First-principles data

gaseous Ca(OiPr)2 was studied in PBE0-D3(BJ), where its R(Ca-O), central atom-ligand equals 2.025 Å, its intrinsic atomic orbital charge on the central Ca equals 1.90 e and its Bader partial charge on the Ca centre equals 1.63 e.